DFT results

bare Ru(0001), reaction HfCl4 → HfCl3* + Cl* at a full inhibitor layer of isopropanol (bound by iPrOH → C3H7O* + ½ H2; 3.8 per nm²), 1.57 nm² cell, gas at 10 Pa; transition-state theory on optB88-vdW//r2SCAN+rVV10 (remark: not checked against measurements; from a constrained structure, not a true saddle; the inhibitors move aside, over an unknown barrier; the top may be a constrained point on the way into the layer; with estimated vibrations); log10 of the net rate per site in s⁻¹, ignoring competing reactions (150 °C): 0.4; log10 of the net rate per site in s⁻¹, ignoring competing reactions (250 °C): -0.2; log10 of the net rate per site in s⁻¹, ignoring competing reactions (350 °C): -2.2
SiOCH model surface of methylated a-SiO$_{2}$ (2.8 Si-CH$_{3}$/nm², 1.4 OH/nm²), reaction O-H* + MoOCl4 → O-MoOCl3* + HCl, at a gas pressure of 10 Pa, in a 1.45 nm² simulation cell; transition-state theory on rev-vdW-DF2//r2SCAN+rVV10 (remark: this method missed its lab check on sticking probabilities; one patch of a glass that a learned potential made; the slab may have a lower form); log10 of the net rate per site in s⁻¹, ignoring competing reactions (150 °C): -0.3; log10 of the net rate per site in s⁻¹, ignoring competing reactions (250 °C): -0.4; log10 of the net rate per site in s⁻¹, ignoring competing reactions (350 °C): -0.5; log10 of the net rate per site in s⁻¹, ignoring competing reactions (450 °C): -0.5
non-crystalline Si$_{3}$N$_{4}$ with 4.3 surface NH$_{2}$ and 4.3 surface NH per square nanometer, reaction Ru(tmm)(CO)3 → Ru(tmm)(CO)2* + CO (Ru(tmm)(CO)3 = tricarbonyl(trimethylenemethane)ruthenium) at a full inhibitor layer of butyltrihydroxysilane (bound by Si(nBu)(OH)3 + NH2* → SiC4H11O3* + NH3; 3.4 per nm²), less one molecule per cell,, at a gas pressure of 10 Pa, in a 1.16 nm² simulation cell; transition-state theory on optB88-vdW//r2SCAN+rVV10 (remark: not checked against measurements; its edge-sharing tetrahedra may be unusually reactive; one patch of a glass that a learned potential made; the reference layer relaxed to a lower form; the slab has a lower form; with estimated vibrations); log10 of the net rate per site in s⁻¹, ignoring competing reactions (150 °C): -15.6; log10 of the net rate per site in s⁻¹, ignoring competing reactions (250 °C): -12.7; log10 of the net rate per site in s⁻¹, ignoring competing reactions (350 °C): -10.6
bare Cu(111), reaction HfCl4 → HfCl3* + Cl* at a full inhibitor layer of (dimethylamino)dimethyl(octyl)silane (bound by SiMe2(nOct)(NMe2) → SiC12H28N* + ½ H2; 1.3 per nm²), less one molecule per cell,, 1.48 nm² cell, gas at 10 Pa; transition-state theory on rev-vdW-DF2//r2SCAN+rVV10 (remark: not checked against measurements; the product can fall back, so it assumes a further step that takes 1 s; with estimated vibrations); log10 of the net rate per site in s⁻¹, ignoring competing reactions (150 °C): -2.1; log10 of the net rate per site in s⁻¹, ignoring competing reactions (250 °C): -3.4; log10 of the net rate per site in s⁻¹, ignoring competing reactions (350 °C): -4.8
W(110) (clean surface), reaction Ru(tmm)(CO)3 → C7H5O3Ru* + H* (by C-H scission; Ru(tmm)(CO)3 = tricarbonyl(trimethylenemethane)ruthenium) at a full inhibitor layer of butylphosphonic acid (bound by BuPO3H2 → PC4H10O3* + ½ H2; 5.4 per nm²), less one molecule per cell,, at a gas pressure of 10 Pa, in a 1.48 nm² simulation cell; transition-state theory on optB88-vdW//r2SCAN+rVV10 (remark: not checked against measurements; an unconfirmed saddle; assumes that the H is carried off; the reference layer relaxed to a lower form; with estimated vibrations); log10 of the net rate per site in s⁻¹, ignoring competing reactions (150 °C): -18.2; log10 of the net rate per site in s⁻¹, ignoring competing reactions (250 °C): -15.4; log10 of the net rate per site in s⁻¹, ignoring competing reactions (350 °C): -13.4
bare Mo(110), reaction MoO2Cl2 → MoO2Cl2* (between the inhibitors) at a full inhibitor layer of ethanol (bound by EtOH → C2H5O* + ½ H2; 5.9 per nm²), 1.54 nm² cell, gas at 10 Pa; transition-state theory on r2SCAN+rVV10 (remark: not checked against measurements; from a constrained structure, not a true saddle; the adsorbed precursor is ionized, so this holds only at about one per cell; the inhibitors move aside, over an unknown barrier; the top may be a constrained point on the way into the layer; with estimated vibrations); log10 of the net rate per site in s⁻¹, ignoring competing reactions (250 °C): 4.2; log10 of the net rate per site in s⁻¹, ignoring competing reactions (400 °C): 4.1; log10 of the net rate per site in s⁻¹, ignoring competing reactions (550 °C): 3.9
OH-terminated amorphous HfO$_{2}$ (6.7 OH nm⁻²), reaction [C4H9N]H* + Hf(NMe2)4 → [C4H9N]Hf(NMe2)3* + HNMe2 (Hf(NMe2)4 = tetrakis(dimethylamido)hafnium) at a full inhibitor layer of butylamine (bound by BuNH2 + OH* → C4H10N* + H2O; 4.2 per nm²), at a gas pressure of 10 Pa, in a 1.19 nm² simulation cell; transition-state theory on optB88-vdW//r2SCAN+rVV10 (remark: not checked against measurements; one patch of a glass that a learned potential made; with estimated vibrations); log10 of the net rate per site in s⁻¹, ignoring competing reactions (150 °C): -25.6; log10 of the net rate per site in s⁻¹, ignoring competing reactions (250 °C): -22.2; log10 of the net rate per site in s⁻¹, ignoring competing reactions (350 °C): -19.9
amorphous Al2O3 with 7.2 OH per nm², reaction O-H* + MoO2Cl2 → O-MoO2Cl* + HCl at a full inhibitor layer of 1,3-diisopropylimidazol-2-ylidene (bound by IiPr → IiPr*; 0.9 per nm²), 1.11 nm² cell, gas at 10 Pa; transition-state theory on r2SCAN+rVV10 (remark: not checked against measurements; one patch of a glass that a learned potential made; the slab has a lower form; with estimated vibrations); log10 of the net rate per site in s⁻¹, ignoring competing reactions (250 °C): 4.2; log10 of the net rate per site in s⁻¹, ignoring competing reactions (400 °C): 4.2; log10 of the net rate per site in s⁻¹, ignoring competing reactions (550 °C): 4.1